Simulation summary

Sc5SiS4 (I4/m), (001) surface | r2SCAN meta-GGA | r2SCAN-calculated energy of nondissociative adsorption of N₂ -0.43 eV